First-principles data

K$_{3}$Na$_{3}$Cd$_{3}$SnPb$_{2}$S$_{12}$ [C2] by TPSSh (remark: doubtful: it includes the strain energy of another functional's geometry) -> ΔH$_{mix}$ relative to KNaCdSnS$_{4}$ (I-4) and KNaCdPbS$_{4}$ (I-4) 0.135 meV/atom